1. Y2Co2Al in C2/c: r2SCAN meta-GGA intraband plasma frequency 1.81 eV, root mean square (RMS) electron velocity on the Fermi surface 1.88 ×10⁵ m/s, product of resistivity and mean free path 30.6 ×10⁻¹⁶ Ω m², lowest Drude plasma frequency 1.48 eV, maximum plasma energy ħω_p 2.19 eV, product of bulk resistivity and mean free path (ρ_0λ) along the optimal axis 22.2 ×10⁻¹⁶ Ω m²
2. HfTiGe4 in Amm2: r2SCAN meta-GGA intraband plasma frequency 3.02 eV, root mean square (RMS) electron velocity on the Fermi surface 4.72 ×10⁵ m/s, product of resistivity and mean free path 27.5 ×10⁻¹⁶ Ω m², lowest Drude plasma frequency 1.92 eV, maximum plasma energy ħω_p 3.52 eV, product of bulk resistivity and mean free path (ρ_0λ) along the optimal axis 20.1 ×10⁻¹⁶ Ω m²